Calculated properties

YNiIn (space group C2/m) by PET-OMat-S (machine-learned potential) → bulk modulus 75 GPa
Sn3Ge6C (space group R3m) by PET-OMAD-S (machine-learned potential) → bulk modulus 56 GPa
Co₂Fe₂Mn₃ (space group Cm, no. 8) by PET-OMat-S (machine-learned potential) → bulk modulus 162 GPa
CdBa₂O₃ (space group I4/mmm, no. 139), on the lattice of Sr2CdO3 by DFT (r2SCAN) → bulk modulus 148 GPa